Calculated properties

SevenNet-l3i5 (machine-learned potential) run on Nb3W5Mo8 (Cmmm) finished: enthalpy of formation = -0.08 eV per atom
r2SCAN meta-GGA run on α-N3Rb, barium-on-rubidium substitution, substituted fraction x = 1/8 finished: a-axis lattice constant = 6.262 Å, cell parameter along the c axis = 7.514 Å, average nearest-neighbor distance at the 8-coordinate dopant site = 2.905 Å, change in average atomic volume = -0.792 %